Computed values

Calculations on interstitial silicon at the basal 90° Shockley partial with an carbon core in silicon carbide [P6_3mc, No. 186] (4H polytype, Burgers vector 1/3⟨1-100⟩, line along ⟨11-20⟩, glide plane (0001), core structure: glide set, with the single-period reconstruction, one defect per 12.3 Å of line) with r²SCAN (remark: not checked against measurements) yield an ε(+1/0) − E_VBM,bulk at the core of 1.08 eV, an ε(0/-1) − E_VBM,bulk at the core of 1.98 eV, a (+3/+2) transition level above the bulk valence band maximum for the defect in bulk material of 0.53 eV and a (+2/0) transition level above the bulk valence band maximum for the defect in bulk material of 1.80 eV.
Calculations on the gas-phase protolysis Hf(CH3O)2Cl2 + CH3OH → Hf(CH3O)3Cl + HCl with transition-state theory with Eckart tunneling on ωB97M-V//ωB97X-D3(BJ) (remark: this method missed its lab check on rates) yield a log10 of the high-pressure-limit rate constant (cm³ molecule⁻¹ s⁻¹) at 100 °C of -16.2, a log10 of the high-pressure-limit rate constant (cm³ molecule⁻¹ s⁻¹) at 200 °C of -15.9, a log10 of the high-pressure-limit rate constant (cm³ molecule⁻¹ s⁻¹) at 300 °C of -15.6 and a log10 of the high-pressure-limit rate constant (cm³ molecule⁻¹ s⁻¹) at 400 °C of -15.4.
Calculations on the product complex of the gas-phase reaction Hf(CH3O)(MeCp)2(CH3) + HOSiH2OSiH2OH → Hf(OSiH2OSiH2OH)(MeCp)2(CH3) + CH3OH (singlet; path: proton relay through the neighboring OH; second reactant: a molecular model of a pair of neighbouring silanols; surface modeled: silica) with ωB97X-D3(BJ) yield a length of the Hf–O bond that is cleaved in the reaction of 4.18 Å, a Mayer bond order for the hafnium–oxygen bond that undergoes cleavage in the reaction of 0.03, a H-O distance (shorter bond that the reaction breaks) of 1.83 Å, a H-O Mayer bond order (shorter bond that the reaction breaks) of 0.07, a H-O distance (longer bond that the reaction breaks) of 1.92 Å and a H-O Mayer bond order (longer bond that the reaction breaks) of 0.06.
Calculations on solid Bi(C5H9O)3 (C5H9O has SMILES CC(C)=CC[O-]) (molecules joined by long bonds, space group P21/c, 4 formula units per primitive cell) with rev-vdW-DF2 (remark: the crystal's bond lengths may be wrong, to judge by measurements) yield a volumetric mass density of 1.791 g cm⁻³ and a lattice parameter along the unique axis of 6.891 Å.